When the reaction Si-H + HBr → Si-Br + H2 of one molecule with one Si-H bond in hydrogenated amorphous silicon carbide (SiC:H) with 42% H (modelled as Si40C44H60) (at one 1.49 Å bond picked for a low product, with the attacked Si bonded to 1 H and 3 C, and the leaving H to 1 Si) is calculated with PBE0-D3(BJ) on r2SCAN+rVV10 geometries (remark: not checked against measurements; the glass is a bond-switching model), the reactant complex energy with respect to the isolated molecule and the empty glass is 0.12 eV.
We ran DD-PBE0 on HSE06 geometries on tungsten incorporated on the gallium sublattice in hexagonal GaN (charge +1, spin 1, about C3v symmetry, nucleus: N with 1 W at 1.98 Å and 3 Ga at 1.98 to 1.99 Å, 1.98 Å from the atom with the most spin, mean of 3 alike) and found that its ¹⁴N isotropic hyperfine coupling constant is -2.57 MHz, its nitrogen-14 anisotropic hyperfine parameter (A∥ − a)/2 is 0.72 MHz, its ¹⁴N quadrupole coupling constant e²qQ/h is -0.66 MHz and its N↑ − N↓ in the atom's Voronoi cell is 0.072 electrons.
We ran optB88-vdW//rev-vdW-DF2 on the dissociation of adsorbed HCOOH into COOH* and H* on Ru(10-15) carrying 0.6 p-cymene per nm² (1.69 nm² cell, cymene: p-cymene) (remark: the same calculation in rev-vdW-DF2 missed its lab check on clean surfaces' barriers; an adsorbed state may be short-lived; the search may have missed a lower arrangement of the layer) and found that its energy barrier for the surface reaction from the adsorbed initial state is 0.40 eV.
When the reaction As-As + HCl → As-Cl + H-As of one molecule with one As-As bond in amorphous As2Se3 (at one 2.55 Å bond picked for a low transition state, with the attacked As bonded to 2 Se and 1 As, and the leaving As to 1 Se and 2 As at angles of 85° and 101° to the bond, in the product) is calculated with r2SCAN+rVV10 (remark: a learned potential made the glass), the distance of the leaving As from the As under attack is 4.05 Å, the As···Cl separation of the attacked centre and the guest molecule's Cl is 2.23 Å, the Cl–H distance (Cl from the molecule, H the transferred atom) is 4.71 Å and the r(leaving As···transferred H) is 1.53 Å.
When the reaction Si-CH3 + H2S → Si-SH + CH4 of one molecule with one Si-CH3 bond in p-OSG (SiCOH) with 2 CH3 per 3 Si (cell composition Si27C18O45H54) (at one 1.84 Å bond picked as typical, with the attacked Si bonded to O at 1.62, O at 1.62, O at 1.64 and C at 1.84 Å, and the leaving C to H at 1.09, H at 1.09, H at 1.09 and Si at 1.84 Å at angles of 111°, 111° and 111° to the bond) is calculated with transition-state theory on r2SCAN+rVV10 (remark: not checked against measurements; the glass is a bond-switching model; no tunnelling or back reaction), the decadic logarithm of the kinetic prefactor in s⁻¹ with the zero-point vibrational term at 25 °C is 12.7, the log₁₀ k (k in s⁻¹, from the reactant complex, 400 °C) is -7.2, the log10 of the reaction rate per bond in s⁻¹ at 400 °C, in equilibrium with the gas at 1 bar is -11.6, the decadic logarithm of the kinetic prefactor in s⁻¹ with the zero-point vibrational term at 400 °C is 12.1, the log₁₀ k (k in s⁻¹, from the reactant complex, 900 °C) is 0.9 and the log10 of the reaction rate per bond in s⁻¹ at 900 °C, in equilibrium with the gas at 1 bar is -4.2.
When WCl5 adsorbed on bare AlN(10-10) (coverage 1.08 per nm², intact) is calculated with r2SCAN+rVV10 (remark: not checked against measurements; at best metastable, as a reacted form is lower in r2SCAN+rVV10), the adsorption energy (negative if bound) is -5.72 eV.
When scission of the Zn-O bond of Zn(OH)(H2O)2-OSn(OH)3 by oxalic acid in aqueous medium, with Zn(OH)(H2O)2-OSn(OH)3 a cluster model of an oxide of In, Ga, Zn or Sn such as IGZO or ITO (pathway with the entering group first bound to the metal, at 1 M etchant with 3 more explicit waters) is calculated with r2SCAN-D4/SMD//B3LYP-D4 (remark: this method missed its lab check; the metal has fewer neighbors than in many solids, so may react far more easily than its film; the metal may hold too few waters; ωB97M-V's barriers on metals are below measured ones; forms with a further bridge, which can be much lower, were left out), the free energy of activation ΔG_act (25 °C, max. rise from reactants or any prior minimum) is 11.4 kJ/mol and the base-10 logarithm of the per-bond Eyring rate in s⁻¹ at 25 °C and an etchant concentration of 1 mol L⁻¹ is 10.8.
When ruthenium incorporated on the silicon sublattice in zircon-type ZrSiO4 is calculated with HSE06 (remark: less sure for a partly filled d or f shell; the host's gap may be too narrow), the (+1/+2) thermodynamic transition level above the valence band edge is 1.33 eV, the (+1/+2) thermodynamic transition level below the conduction band edge is 5.13 eV, the (0/+1) thermodynamic transition level above the valence band edge is 2.42 eV, the donor ionization energy (0/+1) is 4.04 eV, the acceptor ionization energy (-1/0) is 3.67 eV and the (-1/0) thermodynamic transition level below the conduction band edge is 2.79 eV.
When an isolated S adatom on Pt(100) is calculated with PBEsol (remark: not checked against measurements), the adatom adsorption energy, E_ads = E(slab+atom) − E(slab) − E(atom) is -6.308 eV.
We ran PBEsol on rescaled r2SCAN geometries (VASP) on substitutional O on the C site at the (111) intrinsic stacking fault in SiC in F-43m, cubic (q = 0) (remark: not checked against measurements; the charge may not stay on the guest; a lower structure may be missing) and found that its E_seg at the site nearest the fault plane, negative for binding is 0.740 eV and its segregation energy at the lowest-energy site near the fault (negative = bound) is 0.251 eV.
We ran r2SCAN+rVV10 on ethanol adsorbed on clean Re(0001) (adsorbed without dissociation, 0.95/nm²) and found that its surface deformation energy is 0.05 eV, its adsorbate deformation energy is 0.04 eV, its interaction term of the adsorption energy, with adsorbate and surface in their deformed geometries is -1.08 eV and its ΔE_c,nl on adsorption (nonlocal dispersion term) is -0.35 eV.
When polar orthorhombic ZrO2 (space group 29) with a cation-site Ti fraction of 12.5% (Zr28Ti4O64 SQS supercell, one configuration, matched to the polar phase's (001) plane at 0% biaxial strain, own lowest-energy orientation) is calculated with PBEsol (remark: not checked against measurements), the calculated energy band gap (counting any defect levels) is 2.95 eV.
We ran r2SCAN on an In atom (bonded to 5 O; 3.63 Å from the defect) at an O vacancy with one H 4.1 Å away (charge -1; as H on metal; the missing O was bonded to 3 In and 1 Ga; the metals nearest to the vacant site are In at 1.6 Å, In at 1.7 Å, In at 2.5 Å, In at 3.3 Å and In at 3.4 Å) in non-crystalline In–Ga–Zn oxide with [In]:[Ga]:[Zn] = 4:1:1 (remark: such values missed their lab check, which had only other elements; a learned potential made the glass; it may ionize in a larger cell; metals trap two of the electrons, and in HSE06 such forms are almost never as stable as charge +1) and found that its ¹¹⁵In quadrupolar coupling constant C_Q is -178 MHz and its quadrupolar asymmetry parameter η_Q is 0.51.
When an interstitial Ir atom in phosphosilicate glass with P/Si ratio 1/8 (net charge 0, mean of per-cell minimum-energy sites) is calculated with PBEsol on r2SCAN geometries (remark: not checked against measurements; the glass is a bond-switching model), the solution energy relative to bulk Ir is 4.57 eV and the solution energy relative to a free iridium atom is -3.80 eV.
When SiH3 adsorbed on Si-terminated CoSi2(111) precovered with 3.4 (EtCp) per nm² (1.49 nm² cell) is calculated with rev-vdW-DF2 (remark: the surface itself rearranges; the layer has a lower arrangement that the search missed), the net charge of the adsorbed species by Bader analysis is -0.05 e, the adsorption-induced work function shift Δφ is 0.34 eV and the ω_max of the adsorbate (harmonic) is 2067 1/cm.
We ran HSE06 ΔSCF on r2SCAN+rVV10 geometries on a C atom (in C2H6N; bonded to 3 H and N; one of 2 alike) of the adsorbed product of the step SiMe3(NMe2) → SiMe3* + NMe2* on siloxane-bridged α-quartz SiO2(0001), bare (adsorbate coverage of 0.70 per nm²) (remark: its lab check passed, but had no case like this; the product may have lower forms) and found that its C 1s core ionization energy (relative to the vacuum level of the surface with no adsorbate, calibrated using one experimental peak) is 291.10 eV.
We ran rev-vdW-DF2 on a single Ru adatom on monolayer h-BN under 1.5% of biaxial tension (remark: the same calculation in r2SCAN+rVV10 missed its lab check on metal adatoms) and found that its adatom adsorption energy, E_ads = E(slab+atom) − E(slab) − E(atom) is -1.322 eV.
When an unsupported (0001) film with a thickness of 0.71 nm, made of WC in P-6m2, hexagonal (5 atomic layers, W-terminated on both sides, ordered O adlayer of 6.8 atoms/nm² on the top surface, T = 300 K, transport along [1-100]) is calculated with RPBE on rescaled r2SCAN geometries (remark: not checked against measurements), the G_ball/W is 4.22 G₀/nm, the ballistic conductance per unit cross-sectional area is 0.458 ×10¹⁵ S/m², the ratio of ballistic conductance per cross-sectional area to that of the bulk is 1.67, the electrical conductivity normalized to the bulk value for the same constant relaxation time is 1.56 and the fraction of the adsorbate-free film's ballistic conductance along the same lattice direction is 0.817.
When an O atom (neighbours Zn at 2.05 Å (which has 4 O), In at 2.09 Å (6 O), In at 2.09 Å (6 O), In at 2.19 Å (6 O)) in amorphous In-Zn oxide (In:Zn = 5:1) (defect-free, quenched sample 2, 1 eV broadening, energy scale calibrated to ZnO's measured peak) is calculated with LAK with a full core hole on r2SCAN geometries (remark: such values missed their lab check; a learned potential made the glass), the oxygen K-edge photoabsorption onset (defined by σ reaching 0.25 Mb) is 531.59 eV, the normalized first moment of the O K-edge XAS spectrum over 528–548 eV is 538.81 eV, the X-ray absorption peak energy E_p (O K edge, 1st of 3 peaks) is 532.8 eV, the energy of the 2nd of 3 peaks in the O K-edge XANES is 536.5 eV and the O K-edge photoabsorption peak location (no. 3 of 3) is 541.0 eV.
We ran r2SCAN+rVV10 on a short-circuited Mo(110)/wurtzite Al0.67Sc0.33N(0001)/Mo(110) capacitor (8 cation planes thick, ordered alloy with zigzag chains of the rarer cation, bcc Mo strained to fit the film, abrupt single-domain model, with Pt in place of the metal of the electrode's first plane at its top interface, polarized toward the top interface, at the interface that the polarization points away from) (remark: not checked against measurements; an electrode reconstructed) and found that its number of contacts from film Sc to electrode Mo, normalized by interface area is 14.5 per nm², its minimum Sc(film)–Mo(electrode) interatomic distance d_min is 2.75 Å and its mean contact distance between the film's scandium and the electrode's molybdenum atoms is 3.24 Å.
When H2O2 adsorbed on Rh(111) precovered with 11.9 O per nm² (1.01 nm² cell) is calculated with rev-vdW-DF2 (remark: this method missed its lab check on clean surfaces), the adsorption energy E_ads (negative = bound) is -0.65 eV.
When a substrate-free film with 6 layers of cations cut parallel to (-201) from a theta-phase Al2O3 crystal (C2/m) (orientation referred to a 11.8 Å × 2.9 Å × 5.6 Å cell, 2×1 periodic cell, after adsorption of 4 H2O per 41 Å² on each face) is calculated with r2SCAN+rVV10 (remark: not checked against measurements), the ⟨d_bond⟩ in cation layer 1 from the surface (both faces averaged) is 1.844 Å, the ⟨d_bond⟩ in cation layer 2 from the surface (both faces averaged) is 1.847 Å and the ⟨d_bond⟩ in cation layer 3 from the surface (both faces averaged) is 1.851 Å.
When wurtzite GaN with P on 2.08% of the anion sites (stress-free, Ga48PN47 cell) is calculated with r2SCAN+rVV10 (remark: not checked against measurements), the unit-cell parameter a is 3.190 Å and the c lattice parameter is 5.199 Å.
We ran r2SCAN on oxygen vacancy near the a-La2O3/a-HfO2 interface (0.5 Å into the amorphous La2O3 from interface 1, total charge 0, reaction: the O vacancy + H2 → 2 H on its cations) (remark: one path at one site in one model; the start was held apart, and is no minimum; the H2 is bound to the site; a doubtful saddle; no saddle lies above both ends; not checked against measurements) and found that its forward activation energy is 0.00 eV.